First-principles data

PBEsol predicts that Ti2VPt (Ama2, orthorhombic) has a compression modulus of 194 GPa. PBEsol predicts that the (10-11) surface of Ta5Nb2Ni6 (R-3m) (4.2 Å film) has a specific surface energy of 2.9 J/m2.